Simulation summary

Q: What does DFT-r2SCAN give for an O atom (bonded to 3 In; 3.07 Å from the defect) at an O vacancy holding two H (charge 0; as two H on metals; the missing O was bonded to 2 Ga and 1 Zn; nearest metals Ga at 1.7 Å, Ga at 1.9 Å, Zn at 3.4 Å, In at 3.9 Å and Ga at 4.1 Å) in amorphous InGaZnO₄ with a low mass density of 5.24 g cm⁻³ (remark: such values missed their lab check; a learned potential made the glass)?
A: The ¹⁷O quadrupolar coupling constant C_Q is 4.35 MHz and the EFG asymmetry parameter η is 0.25.